Calculated properties

We ran r²SCAN+rVV10 on Cu2ZnSiTe4 in I-4, No. 82 and found that its calculated band-gap energy is 0.73 eV. In experiments on Cu2ZnSiTe4 (tetragonal, I-42m), the band gap is 1.47 eV.
When InAl2NAs2 in P3m1, No. 156 (-1.5% equibiaxial strain in (0001)) is calculated with PBEsol+SOC, the calculated band-gap energy is 0.00 eV.
We ran HSE06 on Ga5AlSb6 in C222, No. 21 and found that its calculated band-gap energy is 0.94 eV.
We ran PBE0 on 1T-HfS2 in P-3m1 (+1.5% biaxial strain in the (0001) plane, other dimensions held) and found that its calculated band-gap energy is 2.81 eV. When unstrained HfS2 (P-3m1) is measured, the band gap is 1.96 eV.
When CaGaAlS4 in P4/nbm is calculated with HLE16, the calculated band-gap energy is 2.96 eV.
When Si3Ge2Sn in I-4m2, No. 119 ([001] axis strained by +2.4%, remaining dimensions unchanged) is calculated with LDA, the calculated band-gap energy is 0.19 eV.
When SrMg2As2O8 in R-3, No. 148 is calculated with AM05, the calculated band-gap energy is 3.71 eV.
We ran HSE06 on Y2GaAlC in P4/mmm, No. 123 and found that its calculated band-gap energy is 0.00 eV.
When Rh2AgIn in P4/mmm, No. 123 is calculated with HSE03, the calculated band-gap energy is 0.00 eV.
We ran HSE06 on Ca4Po3Te in Pm-3m, No. 221 and found that its calculated band-gap energy is 2.17 eV.
When MgCdMo2N4 in P-3m1, No. 164 (in the unit cell of MgZnMo2N4) is calculated with EV93, the calculated band-gap energy is 0.43 eV.
When WZn2Ga in P4/mmm, No. 123 is calculated with vdW-DF2, the calculated band-gap energy is 0.00 eV.